Simulation summary

formula  space group  system  method  remark  formation energy at the VBM for charge state +5 [eV]
4H-SiC  P63mc  La on C's site, on the 2b site with 4 Si neighbours at a mean 1.88 Å, in the growth that favours it most, with chemical potentials relative to the elements of -1.03 eV for La and -0.01 eV for C  r2SCAN with HSE06 band edges  an unsure finite-size correction; not converged with the cell's size; not checked against measurements  7.68